According to SevenNet-0+D3(BJ) (machine-learned potential), Ba2Zn2PSbO in Cm (remark: doubtful: it relaxed to a cell whose proportions differ from the given one's by over 8%) has a lowest q = 0 optical phonon frequency ν_opt (minus sign if imaginary) of 38.70 cm-1.
According to rVV10, C18H10Te2 in P21/c (remark: doubtful) has an electron effective mass of 2.05 m_e.
According to MS2, Al4C2SSe in I-4 has a formation energy per atom of -0.60 eV/atom.
According to HISS, Cu3In2Sn3 in R-3m (remark: doubtful: it relaxed to a cell whose proportions differ from the given one's by over 8%) has a cell volume per atom of 20.7 Å³ per atom.